Calculated properties

Ti5WGe2Si2 in No. 65 | HLE17 | average DOS within approximately ±0.2 eV of the Fermi level 0.776 states/eV per atom
(1 0 0)-oriented Ir3Co surface in No. 44, 5.4 Å slab | HSE06 | average DOS within approximately ±0.2 eV of the Fermi level 0.522 states/eV per atom | spin polarisation in the vicinity of the Fermi level -0.79 % | maximum local spin moment 2.459 μ_B
TiVAl2 in I4/mmm, (100) surface, 7.7 Å film | HSE06 | average DOS within approximately ±0.2 eV of the Fermi level 0.536 states/eV per atom
(10-11)-oriented Pd2NiSn4 surface in No. 166, 10.8 Å slab | HSE06 | average DOS within approximately ±0.2 eV of the Fermi level 0.384 states/eV per atom
(10-10)-oriented CrRh5 surface in No. 189, 12.0 Å slab | HSE12s | average DOS within approximately ±0.2 eV of the Fermi level 0.743 states/eV per atom
WMoIrAg, (001)-oriented film, ca. 10 Å thick, in the ordered crystal's own setting, outermost Mo sites occupied by Ta | LDA | average DOS within approximately ±0.2 eV of the Fermi level 0.684 states/eV per atom
(1 0 0)-oriented Au6Ag2Zn3 surface in No. 12, 13.9 Å slab | HSE06 | average DOS within approximately ±0.2 eV of the Fermi level 0.265 states/eV per atom
PrNiGe2 in Cmcm | optPBE-vdW (remark: doubtful) | average DOS within approximately ±0.2 eV of the Fermi level 2.633 states/eV per atom